DFT results

## Ru(dmbd)(CO)3 adsorbed on Ru(10-15), dmbd: 2,3-dimethylbutadiene
rev-vdW-DF2 results
d_min(Ru_ads-Ru_surf): 2.65 angstrom
closest C(ads)–Ru(surf) contact: 2.04 angstrom
closest O(ads)–Ru(surf) contact: 2.14 angstrom
d_max(Ru-C) within the adsorbate: 2.27 angstrom
longest C-C bond length in the adsorbate: 1.50 angstrom
d_max(C-O) within the adsorbate: 1.32 angstrom

## gaseous ReOF4, name: tetrafluorooxorhenium
binary-encounter-Bethe (BEB) theory on Hartree-Fock orbitals with an ωB97M-V threshold results
remark: not checked against measurements; Hartree-Fock's electronic state may differ from DFT's
peak electron-impact TICS: 8.16 Å²
electron impact energy at maximum σ_ion: 123 eV

## anatase TiO2 with 1 Pb for Ti and 2 F for O in 8 formula units, lowest arrangement found, stress-free, space group P-42m, the ideal anatase cell's axes a ≤ b, single domain at 0 K and fixed strain
DFT-LDA results
remark: the same calculation in r2SCAN+rVV10 missed its lab check
effective dielectric constant along the b axis over a ±1 MV/cm field range: 41.8
P_ind along b at 1 MV/cm: 3.61 μC/cm2
energy storage density at 1 MV/cm along b: 1.79 J/cm³

## wurtzite ZnO with Mg on 66.7% of the cation sites, (0001) film at 0% biaxial strain, one quasi-random Mg32Zn16O48 cell
r2SCAN meta-GGA results
remark: not checked against measurements
basal-plane static dielectric constant at fixed strain: 6.22
κ33 (static, fixed strain): 7.40

## hafnium monosilicide (HfSi) [Pnma], V_HfV_Si
RPBE results
remark: not checked against measurements
binding energy of the complex (Si vacancy and Hf vacancy, positive = bound): 0.56 eV

## Ir(111) bearing 8.8 terrace O per nm², etch step *IrO + *O → IrO2(g) (the Ir is an adatom, and takes O from the terrace), in-plane supercell area: 1.02 nm2
r²SCAN+rVV10 results
interatomic Ir-O distance in the activated complex (bond made by the reaction): 2.51 angstrom
r‡(Ir-O), shorter of two cleaved bonds: 2.43 angstrom
Ir-O interatomic distance at the saddle point, longer of two bonds the reaction breaks: 3.57 angstrom
minimum possible magnitude of the TS imaginary frequency: 248 1/cm

## cation-codoped polar orthorhombic Hf0.5Zr0.5O2 containing Ga (6.25% of cation sites) and Ta (6.25% of cation sites), fully relaxed (zero stress), one Hf14Zr14Ga2Ta2O64 SQS realization, single ferroelectric domain, Voigt axes 1 ∥ long lattice vector and 3 ∥ P counted from fluorite
DFT-LDA results
remark: not checked against measurements
33 component of the piezoelectric stress tensor e: -1.71 C/m2
31 component of the piezoelectric stress tensor e: -1.76 C/m2
32 component of the piezoelectric stress tensor e: -1.67 C/m2
15 component of the piezoelectric stress tensor e: -0.25 C/m2
24 component of the piezoelectric stress tensor e: 0.82 C/m2

## amorphous InGaZnO4, 96 O atoms, defect-free, quenched sample 4
r2SCAN meta-GGA results
remark: not checked against measurements; a learned potential made the glass
std dev of initial-state ΔBE(O 1s) over atomic sites: 0.39 eV
most negative deviation of the initial-state oxygen 1s binding energy from its mean: -0.88 eV
highest O 1s binding energy shift from the atoms' average in the initial-state approximation: 1.13 eV

## reaction Rh(CH2CHCHCH2)(Cp)* → Rh(CH2CHCHCH2)* + (Cp)* on Rh(111)
RPBE//rev-vdW-DF2 results
remark: the saddle has no imaginary mode on a rigid slab; the top lies below the separated reactants or products
activation energy from the adsorbed reactant: -0.03 eV
saddle-point energy with respect to the gaseous reactant: -0.60 eV

## antipolar Pbca phase of HfO2 with Sr substituted on 3.12% of the cation sites and 1.56% of the O sites vacant for charge compensation, film constrained in plane to the (111) net of the polar phase, biaxially strained by +1%, own lowest-energy orientation, alloy modeled by one Hf31SrO63 SQS
HSE06 on r²SCAN+rVV10 geometries results
remark: not checked against measurements
total energy difference with respect to the Pca2_1 ferroelectric film: -11.2 meV per formula unit

## reaction Al(CH3)(Cp)* → Al(Cp)* + CH3* on Al-terminated Al3Ti(110)
rev-vdW-DF2 results
remark: this method missed its lab check
activation energy from the adsorbed reactant: 0.11 eV

## the aqueous cleavage of the Si-Si bond of Si(OH)3-SiH2OH (a cluster model of silicon) by water, 3 further explicit waters, in pure water, associative path
LC-ωPBE-D3(BJ)/SMD//B3LYP-D4 results
remark: this method missed its lab check
overall free-energy barrier ΔG‡ (25 °C, largest climb from the reactants or any earlier minimum): 121.9 kJ/mol
log10 of the reaction rate per bond in 1/s from the Eyring equation for pure water at 25 °C: -8.6

## pristine W(110), tetrakis(ethylmethylamido)hafnium adsorbed on a full inhibitor layer of (dimethylamino)trimethylsilane (bound by SiMe3(NMe2) → SiC5H14N* + ½ H2; 2.0 per nm²), less one molecule per cell,, 1.48 nm² periodic slab model
transition-state theory on r²SCAN+rVV10 results
remark: not checked against measurements; with estimated vibrations
Arrhenius desorption activation energy of the intact molecule at 250 °C: 2.25 eV
lg(A/s⁻¹) for desorption of the undissociated molecule, T = 250 °C: 24.1
common logarithm of k_des in s⁻¹ for the molecularly adsorbed species leaving intact at 150 °C: -2.7
common logarithm of k_des in s⁻¹ for the molecularly adsorbed species leaving intact at 250 °C: 2.4
common logarithm of k_des in s⁻¹ for the molecularly adsorbed species leaving intact at 350 °C: 5.9

## reactant complex of the gas-phase ligand exchange Ru(C2H5)Cp(CO)2 + AlH3 → RuHCp(CO)2 + AlH2(C2H5), calculated as a singlet
ωB97X-D3(BJ) results
length of the Ru–C bond that is cleaved in the reaction: 2.13 angstrom
bond order (Mayer) of the Ru–C bond broken on going from reactants to products: 0.91
length of the Al–H bond that is cleaved in the reaction: 1.60 angstrom
bond order (Mayer) of the Al–H bond broken on going from reactants to products: 0.95
Ru–H distance (bond formed in the reaction): 4.33 angstrom
Ru-H MBO (bond formed on reaction): 0.00

## alpha-Al2O3 [R-3c], Ba on Al's site, in the growth that favours it most, with chemical potentials relative to the elements of -5.92 eV for Ba and -6.62 eV for Al
r²SCAN with HSE06 band edges results
remark: not converged with the cell's size; not checked against measurements
formation energy (charge -1, Fermi level at VBM): 10.91 eV
defect formation energy at mid-gap: 6.86 eV

## aluminum arsenide (AlAs), Ta_Al defect
DD-RSH-CAM results
E_ZPL (electron capture, initial charge +1): 1.20 eV
reorganisation energy λ for electron capture by a centre of charge +1: 0.15 eV
avg. phonon energy (e⁻ capture at q = +1): 38 meV
lower-bound Huang-Rhys factor for capture of an electron by the defect with charge +1: 3.9
classical barrier height Eb for radiationless electron capture at defect charge +1: 1.86 eV
emission peak energy for radiative electron capture in charge state +1: 1.05 eV

## an isolated pair of neutral Zn and Re atoms, lowest electronic state found, classical scattering by the repulsive part of the potential, by centre-of-mass energy
scalar-relativistic LDA results
remark: not checked against measurements
transport cross section at 100 eV: 4.35 Å²
transport cross section at 300 eV: 2.80 Å²
transport cross section at 1000 eV: 1.61 Å²
transport cross section at 3000 eV: 0.914 Å²

## HF-assisted hydrolysis of the Si–H bond of the silicon cluster model SiH(SiH3)2-H in aqueous solution, 3 additional explicit water molecules, 1 M etchant, direct pathway without an adduct, not the lowest path found
ωB97M-V/C-PCM//B3LYP-D4 results
remark: this method missed its lab check
overall free-energy barrier ΔG‡ (25 °C, largest climb from the reactants or any earlier minimum): 141.1 kJ/mol

## 3C-SiC [F-43m], Sc on C's site, charge +3, Sc relaxed off the site, like an interstitial beside a vacancy, no free-carrier scattering, 1e20 defects/cm³
r²SCAN + T-matrix and Boltzmann transport results
remark: this method missed its lab check on dopants that give free carriers; rough, as an atom is too loosely held to be harmonic
κ_lat at 300 K with the defects modeled as pure mass disorder: 316 W/(m K)

## Si(001)-(2×1) surface terminated with hydrogen except at the reaction site, band of the antisymmetric Ge-H stretch of GeH3 bonded to Ge (2 modes per cell) at the reacting site before the step GeH3* → GeH* + H2(g) (at the two atoms of one dimer (Ge-GeH3 and Ge-H)), slab model with a cell area of 2.4 nm²
r²SCAN+rVV10 results
remark: not checked against measurements; this method's intensities are noisy on Si and Ge, and weak ones by twofold or more
out-of-plane IR intensity per cell: 6.6 km/mol

## isolated S⁰–Ge⁰ atom pair, lowest-energy spin-unrestricted solution found
scalar-relativistic r²SCAN results
net number of unpaired spins at a separation of 1.8 Å: 0.00

## a-InZnO (In:Zn = 1:1), Zn atom (bonded to 4 O at 1.93 to 2.05 Å), defect-free, melt-quenched sample 1
LAK on r²SCAN geometries results
remark: such values missed their lab check; a learned potential made the glass
⁶⁷Zn quadrupole coupling constant (C_Q): 22.9 MHz

## vitreous SiO2, reaction Si-O + HBr → Si-Br + H-O of one molecule with one Si-O bond, attack on Si bonded to 4 O, cleaving one typical 1.6 Å bond to O that bridges 2 Si at 165°
r²SCAN+rVV10 results
remark: a learned potential made the glass
theoretical Γ-point band gap of the cell before the molecule is introduced: 6.23 eV
theoretical Γ-point band gap of the supercell in the pre-reaction complex: 5.41 eV

## gas-phase dissociative ionization e⁻ + Hf(NMe2)(OH)3 → Hf(NMe2)(OH)2⁺ + OH + 2 e⁻
ωB97M-V//ωB97X-D3(BJ) results
remark: not checked against measurements
Eth (thermochemical, 0 K): 11.59 eV